DFT results

crystal  space group  case  theory  calculated E_g [eV]
ScInZnSe3  P2_1/m  (0 1 0) surface plane, 7.8 Å thick film  HSEsol  1.96
ordered Ta0.25Nb0.75Ru  P4/mmm  (1 1 0) surface plane, 8.6 Å thick film  r2SCAN  0.00